Task: estimate the GFN1-xTB (tight binding) result for zinc-blende gallium nitride (-1.2% isotropic strain within the (110) plane).
Answer: lowest optical phonon at the zone centre (negative if imaginary) 413.8 cm⁻¹

Q: What does PBE+D3 give for antifluorite magnesium plumbide?
A: The lowest optical phonon at the zone centre (negative if imaginary) is 171.4 cm⁻¹.

Q: What does SevenNet-0 (machine-learned potential) give for Ir2NiCu (P-6m2)?
A: The lowest optical phonon at the zone centre (negative if imaginary) is 48.81 cm⁻¹.

Task: estimate the PBE+D3(BJ) result for vanadium disulfide (VS2) (P-3m1, no. 164).
Answer: lowest optical phonon at the zone centre (negative if imaginary) 255.6 cm⁻¹

Task: estimate the r2SCAN result for HfSiC2 (P3m1, no. 156) (-1.5% isotropic strain within the (11-20) plane).
Answer: lowest optical phonon at the zone centre (negative if imaginary) 30.86 cm⁻¹

Q: What does r2SCAN give for lanthanum dihydride (LaH2) (Fm-3m, no. 225) (constrained to the LuH2 lattice) (remark: doubtful)?
A: The lowest optical phonon at the zone centre (negative if imaginary) is 1217 cm⁻¹.

Q: What does MACE-MPA-0 (machine-learned potential) give for YGaAl2N4 (Pmmm, no. 47)?
A: The lowest optical phonon at the zone centre (negative if imaginary) is -255.4 cm⁻¹.

Q: What does MACE-MPA-0 (machine-learned potential) give for SnSb2S2Te2 (I-4m2, no. 119)?
A: The lowest optical phonon at the zone centre (negative if imaginary) is -208.4 cm⁻¹.

Task: estimate the PET-OMat-S (machine-learned potential) result for Si7Ge4Sn3 (Cm).
Answer: lowest optical phonon at the zone centre (negative if imaginary) 45.35 cm⁻¹

Q: What does MACE-MPA-0+D3(BJ) (machine-learned potential) give for Pb2HfZrO6 (P4/mmm, no. 123) (at 3 GPa)?
A: The lowest optical phonon at the zone centre (negative if imaginary) is -117.4 cm⁻¹.

Q: What does PBEsol give for InGaAs2 (P3m1, no. 156) (constrained to the InGaP2 lattice)?
A: The lowest optical phonon at the zone centre (negative if imaginary) is 13.46 cm⁻¹.

Q: What does PBE+D3(BJ) give for TiF2Br2 (Cmmm, no. 65) (+0.8% isotropic strain within the (010) plane)?
A: The lowest optical phonon at the zone centre (negative if imaginary) is 34.61 cm⁻¹.

Task: estimate the PET-OMat-S (machine-learned potential) result for NbTi3Si2Ge2 (Pmmm, no. 47).
Answer: lowest optical phonon at the zone centre (negative if imaginary) -44.08 cm⁻¹

When unstrained LaCl3 (P63/m) is measured, the refractive index is 1.9 (at 335 nm, at emission peak wavelength). When unstrained LaCl3 (hexagonal, P63/m) is measured, the electronic permittivity is 3.71 (single crystal, along c, IR reststrahlen reflection fit).
Q: What does PBEsol give for hexagonal lanthanum chloride (P63/m, no. 176) (-2.4% (0001) biaxial strain, out-of-plane dimension fixed)?
A: The lowest optical phonon at the zone centre (negative if imaginary) is 87.51 cm⁻¹, the mean electronic relative permittivity is 4.068, the long-wavelength refractive index (mean over directions) is 2.017 and the birefringence (extraordinary less ordinary index) is 0.084.

Task: estimate the SevenNet-l3i5 (machine-learned potential) result for Mg2InPO2 (I4/mmm, no. 139).
Answer: lowest optical phonon at the zone centre (negative if imaginary) -92.89 cm⁻¹

Q: What does PBE give for 4H-silicon?
A: The lowest optical phonon at the zone centre (negative if imaginary) is 88.18 cm⁻¹.

Task: estimate the SevenNet-0 (machine-learned potential) result for marcasite-type ruthenium diarsenide (uniaxially strained by +1% along [010]).
Answer: lowest optical phonon at the zone centre (negative if imaginary) 65.09 cm⁻¹

Q: What does SevenNet-0 (machine-learned potential) give for Al4SnO8 (C2/m, no. 12)?
A: The lowest optical phonon at the zone centre (negative if imaginary) is 129.3 cm⁻¹.

Q: What does MACE-MPA-0 (machine-learned potential) give for SrSc2NbO6 (R32, no. 155)?
A: The lowest optical phonon at the zone centre (negative if imaginary) is -262.0 cm⁻¹.

Task: estimate the PET-MAD-S 1.6 (machine-learned potential) result for an atomically thin sheet of germanium telluride (GeTe) (+1% equibiaxial in-plane strain).
Answer: lowest optical phonon at the zone centre (negative if imaginary) 59.85 cm⁻¹

Q: What does PET-OMat-S (machine-learned potential) give for Ta2NbP3 (P-6, no. 174)?
A: The lowest optical phonon at the zone centre (negative if imaginary) is 17.10 cm⁻¹.

Task: estimate the PBE result for barium aluminum tantalate (Ba2AlTaO6) (P4/mmm, no. 123).
Answer: lowest optical phonon at the zone centre (negative if imaginary) 98.25 cm⁻¹, mean electronic relative permittivity 4.898 and long-wavelength refractive index (mean over directions) 2.213

Q: What does PBEsol give for MgScTe2I (I-4m2, no. 119)?
A: The lowest optical phonon at the zone centre (negative if imaginary) is -25.61 cm⁻¹.

Task: estimate the PBE result for La2InAl2Sb (Imm2).
Answer: lowest optical phonon at the zone centre (negative if imaginary) -48.83 cm⁻¹